amorphous-phase HfSiO$_4$, reaction Hf-O + CH3OH → Hf-OCH3 + H-O of one molecule with one Hf-O bond, search over bonds of this kind, lowest result; rev-vdW-DF2 on r2SCAN+rVV10 geometries (remark: the same calculation in r2SCAN+rVV10 missed its lab check on reaction energies; a learned potential made the glass; the search is unsure in glasses with a metal; the attacked bond doesn't fully break); E(product) − E(empty glass) − E(free molecule) -1.20 eV
the reaction Mo(NH3)(CO)6* → Mo(CO)6* + NH3* on Mo/N-terminated β-Mo2N(001); r2SCAN+rVV10//rev-vdW-DF2 (remark: this method puts whole depositions too far uphill; the program warned about an electronic state); ΔE of reaction with adsorbates at infinite separation -2.00 eV
amorphous LaAlO3, reaction Al-O + H2 → Al-H + H-O of one molecule with one Al-O bond, lowest found in a search over such bonds; r2SCAN on r2SCAN+rVV10 geometries (remark: the same calculation in r2SCAN+rVV10 missed its lab check on reaction energies; a learned potential made the glass; the search is unsure in glasses with a metal; the attacked bond doesn't fully break); E(product) − E(empty glass) − E(free molecule) 0.08 eV
elementary step hfac* + H$_2$O* → H(hfac)* + OH* over Rh(100), Hhfac: hexafluoroacetylacetone (enol), hfac: hexafluoroacetylacetonate; optB88-vdW//rev-vdW-DF2 (remark: not checked against measurements); ΔE of reaction with adsorbates at infinite separation -0.31 eV
the reaction Cu(P(CH3)3)(acac)* → Cu(acac)* + P(CH3)3* on Al/Cu-terminated η2-CuAl(001) (axes b < c < a), acac: acetylacetonate; r2SCAN+rVV10//rev-vdW-DF2 (remark: this method puts whole depositions too far uphill); ΔE of reaction with adsorbates at infinite separation -0.25 eV
otherwise clean GaN(10$\bar{1}$0) surface, reaction GaCl3(g) + NH2* → NH(GaCl2)* + HCl(g) (exchange with a surface group; the two bonds swap partners) at a surface Ga atom, H on an adjacent N, 1.32 nm² surface cell; ωB97M-V//r2SCAN+rVV10 (remark: not checked against measurements; other bonds change too); reaction energy from separated reactants to separated products -1.05 eV
CH$_3$CH(CH$_2$)CH$_3$ transfer from adsorbed Al(CH$_3$CH(CH$_2$)CH$_3$)2Cl to the Al-terminated NiAl(100) surface to leave adsorbed Al(CH$_3$CH(CH$_2$)CH$_3$)Cl; optB88-vdW//rev-vdW-DF2 (remark: this method puts whole depositions too far uphill); ΔE of reaction with adsorbates at infinite separation -0.47 eV
Ti(N(CH$_3$)$_2$)2(NH$_3$)Cl$_2$* → Ti(N(CH$_3$)$_2$)2(NH$_2$)Cl$_2$* + H* on TiN(100) (mixed N/Ti termination); rev-vdW-DF2 (remark: this method puts whole depositions too far uphill); ΔE of reaction with adsorbates at infinite separation 0.47 eV
otherwise unpassivated Ge(001)-(2×1), reaction SiH2Cl* → SiHCl* + H* (decomposition of an adsorbed fragment; the group's H moves to a surface Ge atom that is three or more bonds from its site, and its Si atom bonds to a surface Ge atom that is two bonds from its site) at the two atoms of one dimer (Ge-SiH2Cl and Ge-Cl), slab model with a 2.56 nm² lateral cell; rev-vdW-DF2//r2SCAN+rVV10 (remark: not checked against measurements; a state with two lone dangling bonds may have a lower, spin-polarized form; other bonds change too; the reference surface relaxed to a lower form); energy of reaction 0.66 eV
loss of one H atom from adsorbed CCHNH$_2$ to the Co/Si-terminated CoSi$_2$(110) surface, leaving CCHNH* and H*; rev-vdW-DF2 (remark: not checked against measurements); ΔE of reaction with adsorbates at infinite separation -0.24 eV
decomposition of surface-bound HCOOH to surface-bound CHOH and O on Mo(110) with 2.7 coadsorbed N(CH$_3$)$_2$ per nm², slab area 1.12 × 10⁻¹⁴ cm² per cell; optB88-vdW//rev-vdW-DF2 (remark: not checked against measurements); ΔE of reaction with adsorbates at infinite separation -1.28 eV
the reaction SiIOC(CH3)(CHC(CH3)(O))* → SiOC(CH3)(CHC(CH3)(O))* + I* on Sc/Si-terminated ScSi(010) (axes c < a < b); optB88-vdW//rev-vdW-DF2 (remark: not checked against measurements); ΔE of reaction with adsorbates at infinite separation -0.91 eV
hydrogenated a-SiC containing 42 atom % H (Si$_{40}$C$_{44}$H$_{60}$ supercell), reaction Si-C + CH3OH → Si-OCH3 + H-C of one molecule with one Si-C bond, for one 1.88 Å bond chosen for a low-energy transition state, attacked Si bonded to 4 C, leaving C bonded to 4 Si at 85°, 119° and 137° to that bond; r2SCAN+rVV10 (remark: this method missed its lab check on reaction energies; the glass is a bond-switching model; other bonds change too; the attacked bond doesn't fully break); E(product) − E(empty glass) − E(free molecule) 0.93 eV
NiI$_2$* → NiI* + I* on the Al-terminated Ni$_2$Al$_3$(10$\bar{1}$1) surface; rev-vdW-DF2 (remark: this method puts whole depositions too far uphill); ΔE of reaction with adsorbates at infinite separation -0.06 eV
cyclo[C(CH$_3$)CH$_2$CH$_2$CH$_2$CH$_2$]* + * → cyclo[C(CH$_3$)CH$_2$CH$_2$CH$_2$CH]* + H* on Al-terminated ZrAl$_3$(110) in the D0_23 structure; RPBE//rev-vdW-DF2 (remark: not checked against measurements); ΔE of reaction with adsorbates at infinite separation 0.17 eV
SiHF$_3$(ads) → SiF$_3$(ads) + H(ads) on the Pt(111) surface; r2SCAN+rVV10//rev-vdW-DF2 (remark: not checked against measurements); ΔE of reaction with adsorbates at infinite separation -1.79 eV
hydrogen-free silicon oxycarbide glass with 9 atomic percent carbon (simulated as Si$_{42}$C$_{10}$O$_{64}$), reaction Si-C + HCl → Si-Cl + H-C of one molecule with one Si-C bond, scission of one typical 1.89 Å bond, first shell of attacked Si: 3 O + 1 C, of departing C: 4 Si, Si–C–Si angles involving this bond 107°, 114° and 117°; r2SCAN+rVV10 (remark: this method missed its lab check on reaction energies; the glass is a bond-switching model); E(product) − E(empty glass) − E(free molecule) 1.78 eV
amorphous-phase La$_2$Si$_2$O$_7$, reaction Si-O + HBr → Si-Br + H-O of one molecule with one Si-O bond, attack on the Si of an SiO4 unit at one 1.66 Å bond chosen for a low saddle point, leaving O shared by 2 Si with a bridging angle of 123°; rev-vdW-DF2 on r2SCAN+rVV10 geometries (remark: the same calculation in r2SCAN+rVV10 missed its lab check on reaction energies; a learned potential made the glass; other bonds change too; the search is unsure in glasses with a metal); E(product) − E(empty glass) − E(free molecule) 0.37 eV
the reaction cyclo[C(O)CCHCHCCCH2CH2]* → CHCHCC(O)CH2CH2CC* on Ir(100); rev-vdW-DF2 (remark: not checked against measurements); ΔE of reaction with adsorbates at infinite separation -0.69 eV
fluorinated (10$\bar{1}$0) facet of wurtzite-phase ZnO carrying 11.9 F per square nanometre, ligand transfer F* + SiF3Cl → Cl* + SiF4, which hands Cl to a top Zn atom (originally bonded to 4 F and 1 O), periodic surface cell, 1.34 nm² in area; HSE06-D3(BJ)//r2SCAN+rVV10 (remark: not checked against measurements; other bonds change too; the surface is metastable, as it has a lower form); reaction energy from the separated reactants to the adsorbed products, before desorption -0.80 eV
H elimination from adsorbed SiH$_2$Cl$_2$ to adsorbed SiHCl$_2$ on Si-terminated IrSi(011) (lattice axes b < a < c) carrying 7.6 preadsorbed Si/nm², slab area 1.57 × 10⁻¹⁴ cm² per cell; rev-vdW-DF2 (remark: not checked against measurements; a pose with a barely broken bond is lower; an adsorbed state may be short-lived); ΔE of reaction with adsorbates at infinite separation -0.95 eV
the reaction Al(CH3CH(CH2)CH3)3* → Al(CH3CH(CH2)CH3)2* + CH3CH(CH2)CH3* on Al/Ru-terminated RuAl(110); optB88-vdW//rev-vdW-DF2 (remark: this method puts whole depositions too far uphill); ΔE of reaction with adsorbates at infinite separation -0.22 eV
otherwise clean Si0.5Ge0.5(001)-2×1, strained to the lattice of Si (−2.0%), reaction SiH2* → SiH* + H* (decomposition of an adsorbed fragment; the group's H moves to a surface Si atom that is two bonds from its site) bridging the two atoms of one dimer (Si and Si), 2.36 nm² cell; HSE06-D3(BJ)//r2SCAN+rVV10 (remark: not checked against measurements; one random arrangement of the alloy; the path was followed in a higher electronic state); energy of reaction 0.17 eV
α-cristobalite SiO$_2$(101) with 4.9 single Si-OH groups per nm², reaction O-MoCl4* + H2O2 → O-MoCl3(OOH)* + HCl (co-reactant's ligand exchange; following O-H* + MoCl5 → O-MoCl4* + HCl; the grafted Mo is bonded to one O of the surface), slab model with a 1.63 nm² lateral cell; HSE06-D3(BJ)//r2SCAN+rVV10 with a ωB97M-V cluster correction (remark: not checked against measurements; other bonds change too); reaction energy from separated reactants to separated products 0.19 eV; reaction energy from separated reactants to adsorbed products, before desorption -0.18 eV; energy needed to release the adsorbed product into the gas phase 0.37 eV